Computed values

When As on Sn's site in rutile SnO2 (P42/mnm) is calculated with HSE06 + a hydrogenic model with r²SCAN's band mass (remark: the host's gap may be too narrow; this method missed its lab check), the transition level above valence band (+1/0) is 2.84 eV and the transition level below conduction band (+1/0) is 0.03 eV.
We ran r²SCAN with HSE06 band edges on a cobalt atom occupying a titanium lattice site in cubic strontium titanium trioxide (remark: less sure for a partly filled d or f shell; the host's gap is unsure; this method missed its lab check) and found that its transition level above valence band (-1/-2) is 2.27 eV and its transition level below conduction band (-1/-2) is 1.06 eV.
We ran r2SCAN on a technetium atom occupying a hafnium lattice site in monoclinic hafnium(IV) oxide (No. 14) (net spin 1 μB at charge +2 and 2 μB at charge +1) (remark: this method missed its lab check) and found that its transition level above valence band (+2/+1) is 0.56 eV and its transition level below conduction band (+2/+1) is 4.02 eV.
When Gd on Mg's site in MgO (Fm-3m) is calculated with r²SCAN with HSE06 band edges + a polaron self-interaction correction (remark: the host's gap may be too narrow; this method missed its lab check; 4f levels left out), the transition level above valence band (+1/0) is 6.00 eV and the transition level below conduction band (+1/0) is 0.53 eV.
When lithium at an interstitial site next to a lattice vacancy in elemental silicon (net spin 2 μB at charge -1 and 1 μB at charge -2) is calculated with HSE06 (remark: the spin is unsure), the transition level above valence band (-1/-2) is 0.99 eV and the transition level below conduction band (-1/-2) is 0.15 eV.
We ran rev-vdW-DF2 on F_Se point defect in suspended monolayer 1T-PtSe2 (remark: such values missed their lab check) and found that its transition level above valence band (+1/0) is 0.47 eV, its transition level below conduction band (+1/0) is 0.83 eV, its transition level relative to the vacuum level (+1/0) is -5.39 eV, its transition level above valence band (0/-1) is 1.33 eV, its transition level below conduction band (0/-1) is -0.03 eV and its transition level relative to the vacuum level (0/-1) is -4.53 eV.
When an added Cu atom in a-In2O3 (mean over cells' lowest sites) is calculated with r²SCAN+rVV10 on r²SCAN geometries (remark: not checked against measurements; a learned potential made the glass; charge or spin leaves the guest in some cells), the transition level above valence band (+2/+1) is 0.80 eV.
When zinc at an interstitial site in α-trisilicon tetranitride is calculated with G0W0 from r²SCAN + r²SCAN relaxation energies (remark: a lower state may be missing; the guest may have taken a host atom's site; an unsure finite-size correction; the carriers may be the host's own; a charge may not be stable; the host's gap may be too narrow; not converged with the cell's size; not checked against measurements), the transition level above valence band (-3/-4) is 6.12 eV.
We ran DD-RSH-CAM on Ag on Sn's site in Zn2SnO4 (P4122) (remark: less sure for a partly filled d or f shell; the host's gap may be too wide) and found that its transition level above valence band (+1/0) is 1.72 eV, its transition level below conduction band (+1/0) is 3.05 eV, its transition level above valence band (0/-1) is 2.24 eV, its transition level below conduction band (0/-1) is 2.54 eV, its transition level above valence band (-1/-2) is 3.56 eV and its transition level below conduction band (-1/-2) is 1.22 eV.
We ran r²SCAN+rVV10 + spin-orbit coupling on O on S's site in free-standing monolayer GeS (puckered) (remark: the same atoms are lower as another defect; such values missed their lab check) and found that its transition level above valence band (+2/0) is -1.10 eV, its transition level below conduction band (+2/0) is 3.06 eV and its transition level relative to the vacuum level (+2/0) is -6.44 eV.
When C on Hf's site in HfZrO4 (Cmmm) is calculated with r²SCAN with HSE06 band edges (remark: the host's gap may be too narrow; the carriers probably lie mostly on the host's atoms), the transition level above valence band (0/-2) is 4.10 eV and the transition level below conduction band (0/-2) is 1.20 eV.
We ran dielectric-dependent range-separated hybrid r²SCAN on Zr_Se point defect in suspended monolayer 1T-ZrSe2 (remark: such values missed their lab check) and found that its transition level above valence band (-1/-2) is 1.84 eV, its transition level below conduction band (-1/-2) is -0.02 eV and its transition level relative to the vacuum level (-1/-2) is -4.65 eV.